Simulation summary

Task: estimate the DFT-r2SCAN result for NaLiY2Te4 (space group Imma).
Answer: volume 30.4 Å³/atom

Q: What does DFT-r2SCAN give for PbTi2SnO6 (space group Pmm2)?
A: The density is 6.39 g/cm³, the energy above competing phases is 48 meV/atom and the cohesive energy is 5.76 eV/atom.